DFT results

| Compound | Space group | System | experiment | Method | E_vac − E_CBM [eV] |
|---|---|---|---|---|---|
| (100) ordered Cd0.6Zn0.4Te0.2Se0.8 surface | Imm2 | top layer Cd3Zn2TeSe4, then Cd3Zn2TeSe4, from the bulk band edges | - | r2SCAN+rVV10 | 4.60 |
| (102) CdSiN2 surface | I-42d | top layer N, then Cd2Si2N2, from the bulk band edges | - | r2SCAN | 3.85 |
| CuCrZrS4 | Imma | (011) surface, ending in half a plane of Cr over Cu, from the bulk band edges | - | r2SCAN | 4.60 |
| (210) B1 PbSe surface | - | top layer PbSe, then PbSe, from the bulk band edges | PbSe (Fm-3m): electron affinity 4.2 eV | HSE06 | 3.85 |
| (100) Ca2O5S surface | C2/m | top layer O, then 2 O, S, O, Ca and Ca, from the bulk band edges | - | HSE06 | 3.00 |
| (110) BeAg2GeS4 surface | I-4 | top layer half a plane of AgBe, then S, from the bulk band edges | - | HSE06 | 3.77 |
| (10-17) GeSbTe3 surface | R-3 | top layer half a plane of Te, then Te (out of SbTe), Ge, Sb (out of SbTe), Te, half a plane of Te and Te, from the bulk band edges | - | r2SCAN+rVV10 | 4.41 |
| Ga2AlSb3 (gallium aluminum antimonide) | I-4m2 | (100) surface plane, top layer Ga2AlSb3, then Ga2AlSb3, from the bulk band edges | - | HSE06 | 3.75 |